DFT results

With r2SCAN, we obtain for ScZr12Al3 in P4/mmm an electrons per atom (filled shells, Sc 3d) of 1.7, a band centre from the Fermi level (filled shells, Sc 3d) of -1.21 eV, an electrons per atom (filled shells, Zr 4d) of 3.1, a band centre from the Fermi level (filled shells, Zr 4d) of -1.46 eV, an electrons per atom (filled shells, Al 3p) of 2.4 and a band centre from the Fermi level (filled shells, Al 3p) of -2.26 eV.
Calculations on KTl2InF6 in I4/m with r2SCAN yield an electrons per atom (filled shells, In 5s) of 0.4, a band centre from the valence band top (filled shells, In 5s) of -4.60 eV, an electrons per atom (filled shells, In 5p) of 0.6, a band centre from the valence band top (filled shells, In 5p) of -3.23 eV, an electrons per atom (filled shells, F 2p) of 5.7 and a band centre from the valence band top (filled shells, F 2p) of -2.08 eV.
With r2SCAN, we obtain for Ba2LuIrO6 in Fm-3m an electrons per atom (filled shells, Ir 5d) of 6.3, a band centre from the Fermi level (filled shells, Ir 5d) of -4.65 eV, an electrons per atom (filled shells, O 2p) of 5.0 and a band centre from the Fermi level (filled shells, O 2p) of -3.60 eV.
With r2SCAN+rVV10, we obtain for Y6CoSb2 in P-62m an electrons per atom (filled shells, Y 4d) of 2.1, a band centre from the Fermi level (filled shells, Y 4d) of -1.67 eV, an electrons per atom (filled shells, Co 3d) of 7.9, a band centre from the Fermi level (filled shells, Co 3d) of -1.76 eV, an electrons per atom (filled shells, Sb 5s) of 1.5 and a band centre from the Fermi level (filled shells, Sb 5s) of -9.84 eV.